Calculated properties

At the LDA level, cubic ordered Mg$_{0.25}$Zn$_{0.75}$S (Pm$\bar{3}$m) (under 5 GPa) shows a volume per atom of 15.3 A^3/atom.

At the SevenNet-l3i5+D3(BJ) (machine-learned potential) level, WMoSe4 (P21/m) (+1.2% uniaxial strain along [100]) shows a total energy per atom referenced to zero strain of 0.752 meV atom⁻¹ and a uniaxial stress (tension positive) of 0.986 GPa.

At the BLYP level, tetragonal ordered Ba$_{0.5}$Sr$_{0.5}$RuO$_{3}$ (P4/mmm) shows a DOS near E$_{F}$ (about ±0.2 eV) of 0.408 states/eV per atom, a spin polarization near the Fermi level of -13.04 % and a largest atomic spin magnetic moment of 1.043 μ_B.

At the GGA-PBE level, rhombohedral ordered Si$_{0.5}$Ge$_{0.5}$ (R3m) shows a volume per atom of 22.1 A^3/atom.

At the r²SCAN level, tetragonal NbSi$_{2}$C$_{3}$ (I$\bar{4}$m2) shows a calculated energy gap of 0.00 eV.

At the LDA level, orthorhombic ordered CuIn$_{0.5}$Al$_{1.5}$ (Fmm2) ([001]–[010] shear strain: +2.25%) shows a DOS near E$_{F}$ (about ±0.2 eV) of 0.348 states/eV per atom.

At the PET-OMAD-S (machine-learned potential) level, W5GeSi9 (Imm2) (-2.4% uniaxial strain along [010]) shows a volume per atom of 13.3 A^3/atom.

At the GGA-PBEsol level, tetragonal RuCoSnAl (P4mm) (-1% (001) biaxial strain) shows a DOS near E$_{F}$ (about ±0.2 eV) of 0.420 states/eV per atom, a spin polarization near the Fermi level of -5.78 %, a largest atomic spin magnetic moment of 0.311 μ_B, a total energy per atom referenced to zero strain of 3.010 meV atom⁻¹ and an average in-plane stress (tensile positive) of -3.490 GPa.

According to GGA-PBEsol, β-iron tetraphosphide (C2/c) (-3% (001) biaxial strain) has a maximum distance from Fe to its first-shell neighbors of 2.291 Å and an out-of-plane strain normal to (001) of 0.994 %.

According to GGA-PBEsol, D022 niobium trialuminide (+0.75% (001) biaxial strain) has an out-of-plane strain normal to (001) of -0.267 %.

According to GGA-PBEsol, tetragonal MnAu$_{2}$ (I4/mmm) has a magnetic moment of 1.32 Bohr magnetons per atom. When MnAu2 (I4/mmm) is measured, the saturation moment per atom is 1.16 μB (in a saturating field, field-induced ferromagnetic state, above 20 kOe).

According to GGA-PBEsol, tetragonal Sr$_{2}$BiTaO$_{6}$ (P4/mmm) has a formation energy from the elements of -2.39 eV per atom.